Computed values

compound, space group, method, remark, highest Γ-point phonon frequency [cm⁻¹]
NiB, I41/amd, PBEsol, without LO-TO splitting, 786